DFT results

monoclinic barium selenate (BaSeO4) (P2_1/c, monoclinic) by r2SCAN → 1D u_rms(Ba) at 0 K 0.039 Å, 1D u_rms(Se) at 0 K 0.039 Å, 1D u_rms(O) at 0 K 0.069 Å
monoclinic TbCuS2 (P2_1/c, monoclinic) by r2SCAN → 1D u_rms(Tb) at 0 K 0.034 Å, 1D u_rms(Cu) at 0 K 0.052 Å, 1D u_rms(S) at 0 K 0.049 Å
LaPO4 (P21/c) by r2SCAN → 1D u_rms(La) at 0 K 0.033 Å, 1D u_rms(P) at 0 K 0.039 Å, 1D u_rms(O) at 0 K 0.059 Å
GaC4N2H4Cl3 (C2/c) by r2SCAN+rVV10 → 1D u_rms(Ga) at 0 K 0.048 Å, 1D u_rms(C) at 0 K 0.070 Å, 1D u_rms(N) at 0 K 0.063 Å, 1D u_rms(H) at 0 K 0.141 Å, 1D u_rms(Cl) at 0 K 0.068 Å